DFT results

MACE-MPA-0 (machine-learned potential) gives C₆GePb₈Sn [F4̄3m, #216] a bulk modulus of 63 GPa.
PBE+D3(BJ) gives a Sn_Bi center in Al₂Bi₂Cl₈Cu₂S₃ [P6₃/m, #176] (1/4 substitution) a length of lattice vector a of 6.519 Å, a unit-cell parameter c of 23.08 Å, a doped-site bond distance d_avg, averaged over the 3 nearest neighbours of 2.824 Å and a change in average atomic volume of -0.214 %.
DFT (LDA) predicts that arsenic nitride (AsN) [Cmc2₁, #36] has a mean atomic volume of 13.6 Å³/atom.
DFT-PBEsol gives N substituting for O (site 2 of 7) in La2Ti2O7 [Cmc21] (7.14% N) a length of lattice vector a of 3.929 Å, a lattice parameter b of 25.48 Å, a unit-cell parameter c of 5.499 Å, an avg. dopant–NN distance of 1.917 Å and a change in average atomic volume of 0.618 %.
DFT-PBE gives a V_Hf⁰ center in rock-salt hafnium mononitride [Fm3̄m, #225] (32-site supercell) an electronic DOS in a window of about ±0.4 eV centered on the Fermi energy of 0.293 states/eV per atom.
HSE06+D3(BJ)-ATM predicts that a (112̄0)-oriented ordered In₀.₈Ga₀.₂P surface [R3m, #160] (d_slab = 4.1 Å) has an electron affinity of 3.38 eV.
SCAN predicts that a (001)-oriented alpha-cristobalite germanium oxide surface [P4₁2₁2, #92] (d_slab = 10.8 Å) has an electron affinity of 5.65 eV.
HSE06@PBE predicts that a (112̄0) slab of lanthanum yttrium oxide (LaYO₃) [P3m1, #156] (d_slab = 7.6 Å) has a calculated Eg of 4.27 eV.
DFT-PBE gives Al₄CuNi₁₁ [Pm3̄m, #221] a density ρ of 7.391 g/cm³, a mean NN distance of 2.452 Å, a length of lattice vector a of 5.683 Å, a mean Cu–neighbor distance (8 nearest neighbors) of 2.479 Å and a mean Ni–neighbor distance (8 nearest neighbors) of 2.459 Å.
optB88-vdW gives a sheet of 1T-TaS2 [P-3m1] (1 layer) a cleavage energy of 0.49 J/m².
DFT-PBE gives Mn substituting for Ti in TiPtSi [F-43m] (12.5% Mn) a length of lattice vector a of 5.894 Å, a doped-site bond distance d_avg, averaged over the 4 nearest neighbours of 2.554 Å and a change in average atomic volume of -0.172 %.
PET-OMat-S (machine-learned potential) gives Cu substituting for Si (14-fold site) in ZrTiGe2Si2 [C2] (1 in 12) a substitutional energy of 1.09 eV.